Simulation summary

- AuBa2P [R3m, no. 160]: PBEsol (remark: doubtful) average high-frequency dielectric constant 11.31, static refractive index n(0) averaged over directions 3.363
- MoReS6Ti [Cm, no. 8], under an applied pressure of 3 GPa: rVV10 (remark: without LO-TO splitting) ω_max(Γ) 410 1/cm